N on O's site in amorphous InGaZnO4, at an O site originally bonded to Zn at 1.91 Å, In at 2.09 Å, In at 2.18 Å, In at 2.27 Å by HSE06 hybrid DFT (remark: a learned potential made the glass; not checked against measurements, and a related check on crystals missed; a single hole may be bound too weakly; one site in one model) => transition level below conduction band (+1/0) 1.76 eV, transition level below conduction band (0/-1) 1.22 eV, transition level above valence band (+1/0) 0.89 eV, transition level above valence band (0/-1) 1.43 eV
SiH3(NEt2) adsorbed on bare Ru(0001), coverage 0.99 per nm², reacted: split into SiC4H10N (on Ru) and 3 × H (on Ru), 2 Si-H and 1 C-H bonds opened by r2SCAN+rVV10 => net Bader charge on the adsorbate's original atoms -0.61 e, work function change on adsorption -1.07 eV
the gas-phase reaction SiHMe(OEt)2 → SiMe(OEt) + EtOH by PBE0-D3(BJ) (remark: not checked against measurements) => activation enthalpy at 298 K (one step) 313.3 kJ/mol, activation entropy at 298 K and 1 bar (one step) 0 J/(mol K)
otherwise Cl-covered Si(001)-2×1, reaction AlCl3(g) → AlCl2* + Cl* (dissociative adsorption) at the two atoms of one dimer (bare Si and bare Si), 2.36 nm² cell by transition-state theory on HSE06-D3(BJ)//r2SCAN+rVV10 with a ωB97M-V cluster correction (remark: r2SCAN+rVV10 missed its lab check on barriers) => log10 of the rate constant of crossing the barrier in s⁻¹ (from the adsorbed state, 400 °C) 11.9, log10 of the rate constant of crossing the barrier in s⁻¹ (from the adsorbed state, 600 °C) 12.1, log10 of the rate constant of crossing the barrier in s⁻¹ (from the adsorbed state, 800 °C) 12.2, log10 of the rate constant of crossing the barrier in s⁻¹ (from the adsorbed state, 1000 °C) 12.2
monoclinic HfO2 (P21/c), Sr on Hf's site next to interstitial H, net spin 1 μB at charge 0 and 0 μB at charge -1 by HISS (remark: one charge is never the lowest (negative U); the host also self-traps holes; such barriers missed their lab check, and real ones can be far lower) => classical capture barrier from the configuration-coordinate curves (hole capture at charge -1) 0.00 eV, Marcus capture barrier (hole capture at charge -1) 0.01 eV
Ga adatom on free-standing 1H-WSe2 monolayer with a W monovacancy, where it lands from above by r2SCAN+rVV10 (remark: this method missed its lab check) => height above the sheet's mid-plane 0.00 Å
adsorbate-free Mo(110), reaction Me* → CH2* + H* (ligand's decomposition on a metal; following CH4 → Me* + H), 1.12 nm² cell by RPBE//r2SCAN+rVV10 => activation barrier 0.69 eV, reverse barrier 0.80 eV
NH2-terminated α-cristobalite SiO2(101) (4.9 NH2/nm²), band of the rock of CH3 bonded to Si (the 2nd highest in wavenumber of 3 such; 2 modes per cell) at the reacting site after the step N-H* + SiMe3(NMe2) → N-SiMe3* + HNMe2, 1.6 nm² cell by DFT (PBEsol) (remark: such values missed their lab check in r2SCAN+rVV10; one of several forms of this termination; the product may have lower forms) => harmonic wavenumber (intensity-weighted mean) 750 cm-1
gas-phase ion-pair dissociation e⁻ + SnCl2I2 → SnClI2⁺ + Cl⁻ + e⁻ by CCSD(T)//ωB97X-D3(BJ) (remark: not checked against measurements) => thermochemical threshold energy at 0 K 7.85 eV
O-covered Ir(111) (0.25 ML, fcc sites, 2×2), surface Ir atom (bonded to 9 Ir, and to O of the adsorbate; 1.2 Å below the adsorbate-free surface's top heavy atom; one of 2 alike) beside intact adsorbed SO2, coverage 0.98 per nm² by r2SCAN on r2SCAN+rVV10 geometries (remark: a bond of the surface opens) => Bader charge of Ir (ground state) 0.21 e, Bader charge of Ir (with the core hole, counting its charge) 0.03 e, range of the initial-state Ir 4f7/2 shifts over the like atoms (highest less lowest) 0.23 eV
appearance of H⁺ from gaseous C2H5 under electron impact (co-products: C2H4 + 2 e⁻), parent molecule: ethyl radical by B2GP-PLYP-D3(BJ)//ωB97X-D3(BJ) (remark: not checked against measurements) => thermochemical threshold energy at 0 K 15.10 eV
Ge–Sn bond cleavage in Ge(OH)3-SnH3 (a cluster model of GeSn) by HF in aqueous solution, 3 further explicit waters, etchant at 1 mol/L, an alternative to the lowest path found, associative path by PBE0-D3(BJ)/SMD//B3LYP-D4 (remark: this method missed its lab check; the vibrations don't confirm a saddle) => Gibbs energy barrier at 25 °C (largest rise from the reactants or any minimum reached first) 142.8 kJ/mol